First-principles data

* substitutional Ge at the Ga dangling-bond site (three N neighbours) near the interface between SiO₂ and the polar faces of Al₀.₂₅Ga₀.₇₅N, 0.5 Å into the Al0.25Ga0.75N from interface 1, the metal face, (0001), of Al0.25Ga0.75N against SiO2: HISS (remark: one site in one model; a metastable level in HSE06; includes a wider rearrangement of the stack; the carrier is trapped on other atoms nearby; the same calculation in HSE06 missed its lab check) (0/-1) charge transition level above the VBM of Al₀.₂₅Ga₀.₇₅N 4.40 eV
* dangling bond on an N atom bonded to two Ga and one Al, near Si₃N₄/polar-Al₀.₂₅Ga₀.₇₅N interfaces, 1.1 Å into the Al0.25Ga0.75N from interface 2, the N face, (000-1), of Al0.25Ga0.75N against Si3N4: TASK (remark: one site in one model; the same calculation in HSE06 failed its lab check on Si and SiC) (0/-1) charge transition level above the VBM of Al₀.₂₅Ga₀.₇₅N 1.05 eV
* H interstitial near the Al₂O₃/Al₀.₂₅Ga₀.₇₅N(0001) interface, 2.4 Å into the Al0.25Ga0.75N from interface 2, the N face, (000-1), of Al0.25Ga0.75N against Al2O3, bonded to 1 N at charge +1, bonded to 2 Al + 1 Ga at charge -1: r²SCAN (remark: one site in one model; the same calculation in HSE06 missed its lab check) (+1/-1) charge transition level above the VBM of Al₀.₂₅Ga₀.₇₅N 2.64 eV